Simulation summary

| Crystal | Symmetry | Theory | Remark | Result | experiment |
|---|---|---|---|---|---|
| CrCoLiO<sub>4</sub> | Imma, No. 74 | r²SCAN+U | - | maximum on-site magnetic moment 2.35 μB; saturation magnetic polarisation J<sub>s</sub> 0.00 T; energy gain of the FM state over the most stable alternative spin configuration -3 meV per magnetic atom | - |
| Mn<sub>3</sub>N | P6<sub>3</sub>22, No. 182 | r2SCAN meta-GGA | - | maximum on-site magnetic moment 3.11 μB; saturation magnetic polarisation J<sub>s</sub> 0.00 T; spin polarization ratio at the Fermi energy (absolute value) 0.00 %; energy gain of the FM state over the most stable alternative spin configuration -99.8 meV per magnetic atom | - |
| CoMn<sub>3</sub>Si<sub>4</sub> | R3, No. 146 | r2SCAN meta-GGA | - | maximum on-site magnetic moment 2.11 μB; saturation magnetic polarisation J<sub>s</sub> 0.79 T; spin polarization ratio at the Fermi energy (absolute value) 57 %; energy gain of the FM state over the most stable alternative spin configuration 34 meV per magnetic atom | - |
| Fe<sub>2</sub>Mn<sub>3</sub> | R-3m, No. 166 | r2SCAN meta-GGA | the magnetic order is undecided | maximum on-site magnetic moment 3.60 μB; saturation magnetic polarisation J<sub>s</sub> 0.00 T; spin polarization ratio at the Fermi energy (absolute value) 0.00 %; energy gain of the FM state over the most stable alternative spin configuration -49 meV per magnetic atom | - |
| Pt<sub>2</sub>SrO<sub>6</sub> | P-31m, No. 162 | r2SCAN meta-GGA | - | maximum on-site magnetic moment 0.32 μB; saturation magnetic polarisation J<sub>s</sub> 0.00 T; spin polarization ratio at the Fermi energy (absolute value) 0.00 %; energy gain of the FM state over the most stable alternative spin configuration -4 meV per magnetic atom | - |
| Cr<sub>2</sub>MoV<sub>8</sub> | C2/m, No. 12 | r2SCAN meta-GGA | - | maximum on-site magnetic moment 1.35 μB; saturation magnetic polarisation J<sub>s</sub> 0.00 T; spin polarization ratio at the Fermi energy (absolute value) 0.00 %; energy gain of the FM state over the most stable alternative spin configuration -6 meV per magnetic atom | - |
| Fe5Co | Cmmm | r2SCAN meta-GGA | - | maximum on-site magnetic moment 2.89 μB; saturation magnetic polarisation J<sub>s</sub> 2.53 T; spin polarization ratio at the Fermi energy (absolute value) 53 %; energy gain of the FM state over the most stable alternative spin configuration 123 meV per magnetic atom | - |
| MnSb<sub>4</sub>O<sub>12</sub> | P1, No. 1 | HSE06 hybrid DFT | - | maximum on-site magnetic moment 2.55 μB; saturation magnetic polarisation J<sub>s</sub> 0.00 T; energy gain of the FM state over the most stable alternative spin configuration -2 meV per magnetic atom | - |
| Co<sub>2</sub>CaGeN | Cmcm, No. 63 | r2SCAN meta-GGA | - | maximum on-site magnetic moment 1.03 μB; saturation magnetic polarisation J<sub>s</sub> 0.00 T; spin polarization ratio at the Fermi energy (absolute value) 0.00 %; energy gain of the FM state over the most stable alternative spin configuration -53 meV per magnetic atom | - |
| mcbirneyite (V<sub>2</sub>Cu<sub>3</sub>O<sub>8</sub>) | - | r²SCAN+U+rVV10 | - | maximum on-site magnetic moment 0.72 μB; saturation magnetic polarisation J<sub>s</sub> 0.00 T; energy gain of the FM state over the most stable alternative spin configuration -5 meV per magnetic atom | - |
| CoC<sub>2</sub>PO<sub>4</sub>NH<sub>6</sub> | P-1, No. 2 | r²SCAN+rVV10 | - | maximum on-site magnetic moment 2.43 μB; saturation magnetic polarisation J<sub>s</sub> 0.00 T; energy gain of the FM state over the most stable alternative spin configuration -6 meV per magnetic atom | - |
| FeCuO<sub>3</sub> | Pmma, No. 51 | r²SCAN+U | - | maximum on-site magnetic moment 3.45 μB; saturation magnetic polarisation J<sub>s</sub> 0.00 T; spin polarization ratio at the Fermi energy (absolute value) 0.00 %; energy gain of the FM state over the most stable alternative spin configuration -23 meV per magnetic atom | - |
| Ni<sub>3</sub>K<sub>4</sub>O<sub>6</sub> | P1, No. 1 | r²SCAN+U | - | maximum on-site magnetic moment 0.79 μB; saturation magnetic polarisation J<sub>s</sub> 0.00 T; energy gain of the FM state over the most stable alternative spin configuration -2 meV per magnetic atom | - |
| perovskite TiMnO<sub>3</sub> | - | r²SCAN+U | - | maximum on-site magnetic moment 4.18 μB; saturation magnetic polarisation J<sub>s</sub> 0.00 T; energy gain of the FM state over the most stable alternative spin configuration -19 meV per magnetic atom | TiMnO3 (I, R-3): ordered moment 4.55 μB (for Mn, neutron diffraction) |
| Co<sub>3</sub>Mn<sub>5</sub> | P4/mmm, No. 123 | r2SCAN meta-GGA | - | maximum on-site magnetic moment 3.47 μB; saturation magnetic polarisation J<sub>s</sub> 1.60 T; spin polarization ratio at the Fermi energy (absolute value) 64 % | - |
| K<sub>2</sub>CuC<sub>2</sub>O<sub>6</sub> | Fdd2, No. 43 | r²SCAN+rVV10 | - | maximum on-site magnetic moment 0.66 μB; saturation magnetic polarisation J<sub>s</sub> 0.08 T; energy gain of the FM state over the most stable alternative spin configuration 1 meV per magnetic atom | - |